Computed values

Q: What does hybrid DFT (HSE06) give for a Ge dangling bond (backed by three O) with added O near the interface of GeO2 on Ge(001) (3.6 Å into the amorphous GeO2 from interface 2) (remark: one site in one model; the passivant also bonds to other atoms; its rebonding leaves an atom further out short of a bond; this method missed its lab check)?
A: The isotropic HFCC (73Ge) of the atom with the largest spin population, charge state 0 is -289.0 MHz.